Simulation summary

crystal	symmetry	theory	remark	largest atomic moment [μB]	size of the spin polarisation at Fermi level [%]	lead of parallel spins over the best other order [meV per magnetic atom]
Sc2Rh3Au3	Pmmm	r2SCAN	the magnetic order is undecided	0.14	23	0.0